We ran r²SCAN+SOC on IrMo8Nb4Rh3 in Cm (remark: doubtful: it includes the strain energy of another functional's geometry) and found that its ΔHf is -0.14 eV per atom. We ran WC on CaCuO6RuSr in R3 (remark: doubtful: it includes the strain energy of another functional's geometry) and found that its ΔH_mix relative to Ca2RuCuO6 (R3) and Sr2RuCuO6 (R3) is 8.306 meV per atom. We ran MACE-MPA-0 (machine-learned potential) on the AsCs2Tl(010) surface in Amm2 (11.2 Å film) and found that its surface energy γ is 0.18 J m⁻². When substitutional Bi on the Se site (Bi_{Se}) in BaSe2Te in P4mm (6.25% Bi) is calculated with DFT (PBEsol) (remark: doubtful), the DOS within ~0.4 eV of EF is 0.274 states/eV per atom. When Co6Fe3NiPd5 in Cm is calculated with MACE-MPA-0 (machine-learned potential), the bulk modulus B0 is 166 GPa. We ran r²SCAN0 on 2H-copper aluminum dioxide and found that its calculated largest Eg near the Fermi energy is 4.536 eV and its calculated E_gap (HOMO-LUMO) is 4.536 eV. We ran DFT (LDA) on a neutral S vacancy (site 1 of 6) in BaBS3 in P1 (30-atom cell, from the pure elements) (remark: doubtful: it includes the strain energy of another functional's geometry) and found that its defect formation energy is 2.40 eV. We ran PET-OMat-S (machine-learned potential) on the MoNNb(100) surface in P4/nmm (10.8 Å film) and found that its surface energy γ is 2.60 J m⁻².